Calculated properties

pristine Si(001)(2×1), reaction H2O(g) → OH* + H* (dissociative adsorption) at facing atoms of two dimer rows (bare Si and bare Si), 2.36 nm² supercell; r2SCAN+rVV10 (remark: not checked against measurements; a state with two lone dangling bonds may have a lower, spin-polarized form); reaction energy ΔE_r with respect to the isolated reactants: -2.57 eV
Langmuir–Hinshelwood step MoI4* + H* → MoI3* + HI* on the Si-terminated (10-11) plane of hexagonal-phase MoSi2; optB88-vdW//rev-vdW-DF2 (remark: this method puts whole depositions too far uphill; the surface itself rearranges); surface reaction energy ΔE, each adsorbate in its own cell: 1.02 eV
the reaction AlClI3* → AlClI2* + I* on Al/Cu-terminated η2-CuAl(001) (axes b < c < a); RPBE//rev-vdW-DF2 (remark: this method puts whole depositions too far uphill); surface reaction energy ΔE, each adsorbate in its own cell: -0.40 eV
dissociation of adsorbed AlBr2I into AlBrI* and Br* on Al-terminated ZrAl3(110) (D0₂₃ structure); optB88-vdW//rev-vdW-DF2 (remark: this method puts whole depositions too far uphill); surface reaction energy ΔE, each adsorbate in its own cell: -0.12 eV
the reaction HCOOH* → COOH* + H* on Rh(111) precovered with 1.3 hfac per nm², 1.57 nm² cell, hfac: hexafluoroacetylacetonate; r2SCAN+rVV10//rev-vdW-DF2 (remark: not checked against measurements; the slab's lower magnetic state isn't used); surface reaction energy ΔE, each adsorbate in its own cell: -0.74 eV
Al(iPr-amd)(C2H5)2(ads) → Al(C2H5)2(ads) + iPr-amd(ads) on NiAl(100) with Al termination, iPr-amd: N,N'-diisopropylacetamidinate; rev-vdW-DF2 (remark: this method puts whole depositions too far uphill; a bond is so stretched that an adsorbate may be little more than its pieces); surface reaction energy ΔE, each adsorbate in its own cell: -0.64 eV
bare Cu2O(111), reaction WF6 → WF5* + F* (dissociative adsorption), 1.24 nm² cell; RPBE//r2SCAN+rVV10 (remark: not checked against measurements; other bonds change too); reaction energy ΔE_r with respect to the isolated reactants: -0.19 eV
*CH2CHCH2 + *O → *CH2CHCH + *OH on Pt(111); optB88-vdW//rev-vdW-DF2 (remark: not checked against measurements); surface reaction energy ΔE, each adsorbate in its own cell: 0.22 eV